crystal & symmetry & theory & result \\
\hline
Ni3O4 & Cmmm & r²SCAN+U & shear modulus μ 89 GPa; modulus of elasticity in tension 226 GPa \\
Li2VMo3N6 & Cm & PBEsol & crystallographic density D_x 6.71 g/cm^3; energy relative to competing phases -60 meV atom⁻¹; electronic density of states at the Fermi level N(E_F) 0.43 per eV per atom \\